PBEsol ΔSCF on r2SCAN+rVV10 geometries predicts that a C atom (bonded to 3 H and C; one of 12 alike) of intact adsorbed Hf(OtBu)4 on surface-hydroxylated m-HfO$_{2}$(-111) (2.3 OH_t and 2.3 OH_br per nm²) (θ = 0.57 nm⁻²) (remark: not checked against measurements) has a core-level C 1s binding-energy shift (relative to C bonded to 3 H and C in gaseous Hf(OtBu)4) of -0.63 eV.

r2SCAN ΔSCF on r2SCAN+rVV10 geometries gives a C atom (bonded to 2 N, and to Si of the surface) of intact adsorbed 1,3-dimethylimidazol-2-ylidene on a-SiO$_{2}$ (4.1 F/nm²) (θ = 0.69 nm⁻²) (remark: not checked against measurements; one small patch, and a learned potential made the glass; the surface is metastable, as it has a lower form) a C 1s core-level binding-energy shift relative to C with 2 N neighbours in gaseous 1,3-dimethylimidazol-2-ylidene of 2.21 eV, an initial-state part of the C 1s shift (relative to C bonded to 2 N in gaseous IMe) of 3.14 eV and a final-state (screening) part of the C 1s shift (relative to C bonded to 2 N in gaseous IMe) of -0.93 eV.